Simulation summary

1. Y₃O₃Te (space group R-3): r²SCAN mean electron effective mass 0.73 electron masses
2. Hf₂Ti₄In₂C (hafnium titanium indium carbide) (space group Immm): r²SCAN field gradient Vzz (Hf) -36.5 ×10²¹ V/m², field gradient's asymmetry (Hf) 0.11, quadrupole coupling size (Hf) 2978 MHz, highest NQR line (Hf) 637 MHz, field gradient Vzz (Ti) -9.26 ×10²¹ V/m², field gradient's asymmetry (Ti) 0.17
3. Ba(OCN)I (space group Pnma): r²SCAN field gradient Vzz (Ba) 6.85 ×10²¹ V/m², field gradient's asymmetry (Ba) 0.24, quadrupole coupling size (Ba) 39.1 MHz, highest NQR line (Ba) 19.7 MHz, field gradient Vzz (C) -3.07 ×10²¹ V/m², field gradient's asymmetry (C) 0.17
4. TiNbCu2Sn4 (space group P4mm): r²SCAN electrons per atom (filled shells, Ti 3d) 3.1, band centre from the Fermi level (filled shells, Ti 3d) -1.48 eV, electrons per atom (filled shells, Nb 4d) 4.6, band centre from the Fermi level (filled shells, Nb 4d) -2.15 eV, electrons per atom (filled shells, Cu 3d) 9.7, band centre from the Fermi level (filled shells, Cu 3d) -3.33 eV